DFT results

Rb3Hg4F12 (rubidium mercury fluoride) (Im-3, no. 204) by r²SCAN -> states at the Fermi level per eV per atom of its element (Hg 5d) 0.48, states at the Fermi level per eV per atom of its element (F 2p) 0.27
intermetallic SrCa2Pd (Cmcm, no. 63) by r²SCAN -> states at the Fermi level per eV per atom of its element (Sr 4d) 0.57, states at the Fermi level per eV per atom of its element (Ca 3d) 0.34, states at the Fermi level per eV per atom of its element (Pd 4d) 0.065
CaAg2P2 (calcium silver phosphide) (I4/mmm, no. 139) by r²SCAN -> states at the Fermi level per eV per atom of its element (Ca 3d) 0.36, states at the Fermi level per eV per atom of its element (Ag 4d) 0.062, states at the Fermi level per eV per atom of its element (P 3p) 0.40
intermetallic CoIr3 (Pmm2, no. 25) by r²SCAN -> states at the Fermi level per eV per atom of its element (Co 3d) 1.07, states at the Fermi level per eV per atom of its element (Ir 5d) 0.62